{"formula": "Cl on O's site in amorphous InGaZnO4 (cooled at 3 K/ps)", "case": "at an O site originally bonded to Zn at 1.98 Å, In at 2.15 Å, In at 2.17 Å, In at 2.19 Å", "xc": "HSE06 (relaxed in HSE06)", "remark": "a learned potential made the glass; not checked against measurements; one site in one model; includes a lasting rearrangement of the glass", "(+1/-1) thermodynamic transition level below the conduction band edge [eV]": -0.93}